ordered PdIn₀.₅Al₀.₅ [P2₁, no. 4] by r2SCAN meta-GGA => minimum Pd–Al interatomic distance 2.56 Å, minimum Pd–In interatomic distance 2.68 Å
As3 Ga3 In2 S3 [Pmm2, no. 25] by r²SCAN+rVV10 => minimum Ga–S interatomic distance 2.30 Å, minimum In–S interatomic distance 2.39 Å, minimum Ga–As interatomic distance 2.43 Å
La4 S2 Sb1 Se1 [P2/m, no. 10] by r²SCAN+rVV10 => minimum La–S interatomic distance 2.94 Å, minimum La–Se interatomic distance 3.11 Å, minimum La–Sb interatomic distance 3.16 Å
Sc₅Pd₄Zn intermetallic [P4/mmm, no. 123] by r2SCAN meta-GGA => minimum Sc–Pd interatomic distance 2.84 Å, minimum Sc–Zn interatomic distance 2.88 Å
LiCaP (lithium calcium phosphide) [Pnma, no. 62] by r2SCAN meta-GGA => minimum Li–P interatomic distance 2.55 Å, minimum Ca–P interatomic distance 2.92 Å
F6 Hg3 Pa1 Se2 [C2/m, no. 12] by r²SCAN+rVV10 => minimum Pa–F interatomic distance 2.10 Å, minimum Hg–Se interatomic distance 2.49 Å
Cs₂BeHfTe₄ (cesium beryllium hafnium telluride) [Fddd, no. 70] by r²SCAN+rVV10 => minimum Be–Te interatomic distance 2.52 Å, minimum Hf–Te interatomic distance 2.69 Å, minimum Cs–Te interatomic distance 3.81 Å
YFeAl₄ intermetallic [Pmma, no. 51] by r2SCAN meta-GGA => minimum Fe–Al interatomic distance 2.30 Å, minimum Y–Fe interatomic distance 2.89 Å
Eu1 Ge1 S4 Zn1 [Fddd, no. 70] by r2SCAN meta-GGA => minimum Ge–S interatomic distance 2.18 Å, minimum Zn–S interatomic distance 2.30 Å, minimum Eu–S interatomic distance 3.01 Å
Rb₃AlSb₂ (rubidium aluminum antimonide) [Ibam, no. 72] by r²SCAN+rVV10 => minimum Al–Sb interatomic distance 2.76 Å, minimum Rb–Sb interatomic distance 3.57 Å
Se [Pbam, no. 55] by r²SCAN+rVV10 => nearest-neighbour spacing d(Se–Se) 2.36 Å
Ba5 Ge2 Te2 [Cmce, no. 64] by r²SCAN+rVV10 => nearest-neighbour spacing d(Ge–Ge) 2.72 Å, minimum Ba–Ge interatomic distance 3.42 Å, minimum Ba–Te interatomic distance 3.51 Å
Ce3Ag4Sn4 [Immm] by r2SCAN meta-GGA => minimum Ag–Sn interatomic distance 2.77 Å, minimum Ce–Sn interatomic distance 3.27 Å, minimum Ce–Ag interatomic distance 3.33 Å
YbNiH₃ (ytterbium nickel hydride) [Pm3̄m, no. 221] by r2SCAN meta-GGA => minimum Ni–H interatomic distance 1.74 Å, minimum Yb–H interatomic distance 2.47 Å
Ag₅Bi₂Br₁₂ (silver bismuth bromide) [P1̄, no. 2] by r²SCAN+rVV10 => minimum Ag–Br interatomic distance 2.67 Å, minimum Bi–Br interatomic distance 2.85 Å
LaMnPt2 [R-3m] by r2SCAN meta-GGA => minimum Mn–Pt interatomic distance 2.63 Å, minimum La–Pt interatomic distance 3.15 Å
La₆Y₅Sc intermetallic [Immm, no. 71] by r2SCAN meta-GGA => minimum La–Sc interatomic distance 3.54 Å, minimum La–Y interatomic distance 3.56 Å
K₂LaBr₅ (potassium lanthanum bromide) [Pnma, no. 62] by r²SCAN+rVV10 => minimum La–Br interatomic distance 2.97 Å, minimum K–Br interatomic distance 3.30 Å
Ca₃Cu₂Si₃ (calcium copper silicide) [Cmcm, no. 63] by r2SCAN meta-GGA => nearest-neighbour spacing d(Si–Si) 2.32 Å, minimum Cu–Si interatomic distance 2.37 Å, minimum Ca–Si interatomic distance 2.97 Å, minimum Ca–Cu interatomic distance 2.99 Å
Ba20Ru11IrO48 [Pm] by r2SCAN meta-GGA => minimum Ru–O interatomic distance 1.87 Å, minimum Ir–O interatomic distance 2.01 Å, minimum Ba–O interatomic distance 2.55 Å
Hf7 O16 Si1 [P1, no. 1] by r2SCAN meta-GGA => minimum Si–O interatomic distance 1.72 Å, minimum Hf–O interatomic distance 1.98 Å
Cs3K3MnCl8 [R-3m] by r²SCAN+U+rVV10 => minimum Mn–Cl interatomic distance 2.60 Å, minimum K–Cl interatomic distance 3.08 Å, minimum Cs–Cl interatomic distance 3.38 Å
WPt5 [Cmmm] by r2SCAN meta-GGA => minimum W–Pt interatomic distance 2.70 Å, nearest-neighbour spacing d(Pt–Pt) 2.72 Å
TiCuGaAl intermetallic [Pmmm, no. 47] by r2SCAN meta-GGA => minimum Cu–Al interatomic distance 2.69 Å, minimum Ti–Ga interatomic distance 2.69 Å
SrMnSi (strontium manganese silicide) [P4/nmm, no. 129] by r²SCAN+rVV10 => minimum Mn–Si interatomic distance 2.60 Å, minimum Sr–Si interatomic distance 3.22 Å
SrBi₄Fe₅O₁₅ (strontium bismuth iron oxide) [P1, no. 1] by r²SCAN+U => minimum Fe–O interatomic distance 1.84 Å, minimum Bi–O interatomic distance 2.17 Å, minimum Sr–O interatomic distance 2.54 Å
La2 O6 Te1 [P321, no. 150] by r2SCAN meta-GGA => minimum Te–O interatomic distance 1.93 Å, minimum La–O interatomic distance 2.35 Å
Rb₂LiNbS₄ (rubidium lithium niobium sulfide) [Fddd, no. 70] by r²SCAN+rVV10 => minimum Nb–S interatomic distance 2.28 Å, minimum Li–S interatomic distance 2.39 Å, minimum Rb–S interatomic distance 3.49 Å
Sc₄IrPd₂Ag intermetallic [R3̄m, no. 166] by r2SCAN meta-GGA => minimum Sc–Ir interatomic distance 2.75 Å, minimum Sc–Pd interatomic distance 2.78 Å, minimum Sc–Ag interatomic distance 2.90 Å
SrCuGa [P-62m] by r2SCAN meta-GGA => minimum Cu–Ga interatomic distance 2.65 Å, minimum Sr–Cu interatomic distance 3.05 Å
MgGa2F6 [C2/c] by r2SCAN meta-GGA => minimum Ga–F interatomic distance 1.89 Å, minimum Mg–F interatomic distance 1.91 Å
LaNp₄O₁₂ (lanthanum neptunium oxide) [P1̄, no. 2] by r²SCAN+U => minimum Np–O interatomic distance 1.89 Å, minimum La–O interatomic distance 2.50 Å